Ta4NbIr5 (1 0 1) surface (P4/mmm), 11.3 Å thick layer / vdW-DF-cx / theoretical band gap Eg: 0.00 eV
AgCu4Zn5 (1 0 1) surface (P4/mmm), 11.2 Å thick layer / vdW-DF3-opt1 / theoretical band gap Eg: 0.00 eV